Calculated properties

| Formula | Symmetry | Theory | Remark | Effective mass of electrons [m_0] |
|---|---|---|---|---|
| GaInAl₂NSb₃ | #38 | HISS+SOC | doubtful | 0.53 |
| Au₂GeSe₃ | #9 | DFT-PBEsol | - | 0.30 |
| GaRb₂AgF₆ | #164 | TASK | - | 0.81 |
| Pt₂HfSe₆ | #148 | r2SCAN+D3(BJ) | - | 0.68 |
| NbS₂H | #160 | rev-vdW-DF2 | - | 0.70 |
| Pb₇S₂SeTe₄ | #160 | DFT-PBEsol | doubtful | 0.12 |
| KIBr₂ | #166 | TASK | - | 1.15 |
| GaB₂N₂P | #119 | PBEsol+D3(BJ) | doubtful | 0.40 |
| half-Heusler PtHfGe | - | GLLB-SC | - | 0.85 |
| Na₂HgCl₄ (sodium tetrachloromercurate) | #65 | DFT-r2SCAN | - | 0.55 |
| Zn₂SnTl₂Te₄ | #12 | DFT-r2SCAN | - | 0.23 |
| LaAgF₄ | #123 | DFT-PBEsol | - | 0.56 |